At the rev-vdW-DF2//r2SCAN+rVV10 level, the reaction AlCH3(g) + H* → AlH(CH3)* (insertion in a surface bond) at a surface Si atom at a step's edge on H-covered 4H-SiC(000-1) surface with steps one bilayer high (2.62 nm² simulation cell) (remark: not checked against measurements) shows a precursor-state adsorption energy before reaction (negative = bound) of -0.43 eV and an E<sub>rxn</sub> (product vs. separated reactants) of -1.08 eV.
At the rev-vdW-DF2//r2SCAN+rVV10 level, the etch step (*O)3Si(OH) + HF(g) → (*O)3SiF + H2O(g) (HF replacing OH) on amorphous SiO2 with 1.4 free OH per nm² (at the Si that starts bonded to O at 1.62, O at 1.63, O at 1.65 and O at 1.66 Å, whose 1.62 Å bond breaks, 1.45 nm² cell) (remark: not checked against measurements; one patch of a glass that a learned potential made; one site of one small amorphous model; the surface is metastable, as it has a lower form) shows an adsorption energy of the pre-reaction complex (negative if exothermic) of -0.43 eV, a reaction energy ΔE<sub>r</sub> (free reactants → free products) of -0.36 eV, an energy change on forming the adsorbed products from the separated reactants of -0.45 eV and an E<sub>des</sub> of the gaseous product of 0.09 eV.